First-principles data

Ag6Ge4Si6P12S in #217, (3 2 1) facet
functional: r2SCAN meta-GGA
remark: perhaps lowered by a distortion
surface energy: 0.87 J/m2

ScPtCd intermetallic in #63, (0 1 1) facet
functional: r2SCAN meta-GGA
surface energy: 1.13 J/m2

barium lanthanum gallium oxide (BaLaGaO4) in #19, (1 0 0) facet
functional: r2SCAN meta-GGA
surface energy: 1.08 J/m2

TlAlO3 in P63/mmc, (10-10) surface
functional: r2SCAN meta-GGA
surface energy: 0.66 J/m2

tantalum cobalt aluminum germanide (Ta4Co4AlGe3) in #215, (1 1 0) facet, ISPIN = 1
functional: r2SCAN meta-GGA
surface energy: 2.62 J/m2

potassium strontium phosphide (KSrP) in #129, (1 0 3) facet
functional: r2SCAN+rVV10
surface energy: 0.45 J/m2

LuScH2O2 in P-4m2, (112) surface
functional: r2SCAN meta-GGA
surface energy: 1.15 J/m2

magnesium platinum silicide (MgPt5Si) in #123, (1 1 1) facet
functional: r2SCAN meta-GGA
surface energy: 1.83 J/m2

Cs2RuOs(CN)6 in #225, (1 1 0) facet
functional: r2SCAN+rVV10
surface energy: 1.07 J/m2

bismuth rhodium oxide (Bi3Rh3O11) in #201, (1 1 0) facet
functional: r2SCAN meta-GGA
surface energy: 1.18 J/m2

AlB2-type YB2 in #191, (11-21) facet
functional: r2SCAN meta-GGA
surface energy: 1.86 J/m2

yttrium iron boride (YFeB2) in #62, (0 1 1) facet
functional: r2SCAN meta-GGA
surface energy: 2.02 J/m2

HBO2 in #5, (2 0 -1) facet
functional: r2SCAN meta-GGA
remark: perhaps lowered by a distortion
surface energy: 0.31 J/m2

layered LiCoO2, (0001) facet, ISPIN = 1
functional: r2SCAN+U
surface energy: 1.26 J/m2

Zn5(NH3)2(NO3)2(OH)8 in C2/m, (010) surface
functional: r2SCAN+rVV10
surface energy: 0.48 J/m2

nickel hydride (Ni4H3) in #65, (1 1 0) facet
functional: r2SCAN meta-GGA
surface energy: 1.35 J/m2

tantalum antimonide (Ta3Sb) in #223, (1 1 0) facet
functional: DFT (PBEsol)
surface energy: 2.21 J/m2

V6ReFe3 intermetallic in #166, (0001) facet
functional: r2SCAN meta-GGA
surface energy: 2.66 J/m2

potassium vanadium oxide (K3VO4) in #198, (2 2 1) facet
functional: r2SCAN+U
remark: perhaps lowered by a distortion
surface energy: 0.38 J/m2

Sr2TeF2 in I4/mmm, (103) surface
functional: r2SCAN meta-GGA
surface energy: 0.49 J/m2

Li2In3Sn3 intermetallic in #119, (1 1 2) facet
functional: r2SCAN meta-GGA
surface energy: 0.58 J/m2

LiScAu intermetallic in #63, (0 0 1) facet
functional: r2SCAN+rVV10
surface energy: 1.23 J/m2

magnesium titanium nitride (Mg3Ti4N7) in #146, (12-32) facet
functional: r2SCAN meta-GGA
surface energy: 1.24 J/m2

ordered Bi2Zr0.75Ti1.25O7 in #1, (1 0 0) facet
functional: r2SCAN meta-GGA
surface energy: 0.79 J/m2

Ti8NbGa2SbH3 in #123, (2 0 1) facet
functional: r2SCAN meta-GGA
surface energy: 1.80 J/m2

CuPS in #62, (0 1 0) facet
functional: r2SCAN+rVV10
surface energy: 0.73 J/m2

nickel sulfide (NiS) in #225, (1 1 0) facet, ISPIN = 1
functional: r2SCAN meta-GGA
surface energy: 0.57 J/m2

Na3MgBiSe in Cc, (22-3) surface
functional: r2SCAN+rVV10
surface energy: 0.40 J/m2

Ca2Si5N8 in #9, (1 1 -2) facet
functional: r2SCAN meta-GGA
remark: may be polar
surface energy: 2.13 J/m2

yttrium scandium oxide (YScO3) in #73, (1 1 1) facet
functional: r2SCAN meta-GGA
surface energy: 1.04 J/m2

WSi in P-6m2, (10-10) surface
functional: r2SCAN meta-GGA
surface energy: 2.64 J/m2

perovskite NaMnF3, (1 0 0) facet
functional: r2SCAN+U
surface energy: 0.61 J/m2